compound, symmetry, method, longitudinal speed of sound in a polycrystal [km/s], transverse speed of sound in a polycrystal [km/s], elastic Debye temperature [K]
TaWGe2Si2, Cm, PBEsol, 6.106, 3.803, 510.4